{"compound": "Mg2CuF8", "space_group": "C2/m, #12", "method": "r2SCAN", "mean distance d_avg of the 8 nearest atoms from the Mg site [angstrom]": 2.259}